r2SCAN+rVV10 run on orthorhombic PdRh2Ni2 in Immm (remark: doubtful: it includes the strain energy of another functional's geometry) finished: mixing enthalpy with respect to Immm Rh4Pd and Immm Ni4Pd = 12.76 meV atom⁻¹